First-principles data

Formula, Space group, System, Theory, Remark, Result
C4 V3 Zr1, "R-3m, no. 166", -, HSE12s, -, theoretical band gap 0.0 eV
(0 0 1) Cr1 In1 O3 surface, "Pnma, no. 62", 5.2 Å film, r2SCAN meta-GGA, not the ground state, magnetic moment per atom 0.6 Bohr magnetons per atom
SrPdTe, I41md, "(110) surface, 9.4 Å film", DFT (PBEsol), -, ionization potential (IP) 3.8 eV
LaSm3N4, Pm-3m, -, r2SCAN meta-GGA, doubtful: the cell and its end members may not have kept one structure, ΔE_mix vs. Fm-3m SmN and Fm-3m LaN -76.95 meV/atom
(0001) Ag7 Pd2 surface, "P-31m, no. 162", 13.9 Å film, PET-OMat-S (machine-learned potential), -, surface energy σ 0.7 J m⁻²
Hf6 In2 Pt1, "P-62m, no. 189", "neutral B_{i}, 27-atom cell", HSE06 hybrid DFT, -, density of states N(E) averaged over approximately E_F ± 0.4 eV 0.579 states/eV per atom
In1 Mn1 V6, "Pm-3, no. 200", "neutral Va_{In}, 32-atom cell, from the pure elements", HSE06 hybrid DFT, doubtful: it includes the strain energy of another functional's geometry, E_f 3.2 eV
Nb3VMo2Si4, Amm2, -, DFT-LDA, -, density of states N(E) averaged over approximately E_F ± 0.4 eV 0.709 states/eV per atom
Al1 La1 Y1 Zn1, "F-43m, no. 216", "neutral Al_{Y}, 32-atom cell, from the pure elements", r2SCAN meta-GGA, -, E_f 0.9 eV
Ta2WAlC2, P3m1, -, TASK, -, density of states N(E) averaged over approximately E_F ± 0.4 eV 0.378 states/eV per atom
(0 1 0) Au2 Ge4 Y3 surface, "C2/m, no. 12", 8.7 Å film, TM, doubtful: it includes the strain energy of another functional's geometry, surface energy σ 1.3 J m⁻²
Ca4RhAu3, R-3m, "(10-10) surface, 7.2 Å film", DFT (PBEsol), -, surface energy σ 0.9 J m⁻²
Ba2MgSbO6, Fm-3m, "Mn substituting for Sb, 1 in 4", r2SCAN+SOC, -, net spin magnetisation per cell 1.991 Bohr magnetons; maximum spin magnetic moment on a single atom 2.269 Bohr magnetons; maximum absolute site-resolved orbital moment m_orb 0.021 Bohr magnetons
(10-10) Cu2 Ni1 Pd1 surface, "R-3m, no. 166", 5.2 Å film, WC, -, theoretical band gap 0.0 eV
Sn1 Yb1 Zn1, -, "film, in (11-20) orientation,, about 9 Å thick, with In for the outermost Sn", r2SCAN meta-GGA, -, electron work function 4.0 eV
Co2 Ni1 Pd3 Ti6, "Cmmm, no. 65", -, r2SCAN meta-GGA, -, calculated density 7.664 g/cm3; average nearest-neighbor distance 2.617 Å; unit-cell parameter a 3.978 Å; cell parameter along the b axis 11.94 Å; cell parameter along the c axis 7.147 Å; average bond length from Co to its 12 closest atoms 2.650 Å